First-principles data

At the r2SCAN with independent particles and HSE06's gap, at long wavelengths level, GaCuCl₄ (P4̄2c, No. 112) (gap: HSE06, wavelength: 193, thickness: 500) shows a zero-frequency IPA refractive index n(0) of 1.40 and a Δn(ω→0) in the IPA of 0.003.
According to r2SCAN+rVV10 with independent particles and HSE06's gap, at long wavelengths, Ga₂SbP (I4̄2d, No. 122) (gap: HSE06, wavelength: 589, thickness: 500) has a zero-frequency IPA refractive index n(0) of 3.36 and a Δn(ω→0) in the IPA of 0.014.
According to r2SCAN with independent particles and HSE06's gap, at long wavelengths, HfTb₂N₂S₂ (Cmce, No. 64) (gap: HSE06, wavelength: 589, thickness: 500) has a zero-frequency IPA refractive index n(0) of 2.64 and a Δn(ω→0) in the IPA of 0.081.
According to r2SCAN with independent particles and HSE06's gap, at long wavelengths, NaTeF₅ (Cm, No. 8) (gap: HSE06, wavelength: 589, thickness: 500) has a zero-frequency IPA refractive index n(0) of 1.52 and a Δn(ω→0) in the IPA of 0.098.
According to r2SCAN+rVV10 with independent particles and HSE06's gap, at long wavelengths, TaS₂Cl₂ (C2/m, No. 12) (gap: HSE06, wavelength: 589, thickness: 500) has a zero-frequency IPA refractive index n(0) of 2.37 and a Δn(ω→0) in the IPA of 0.189.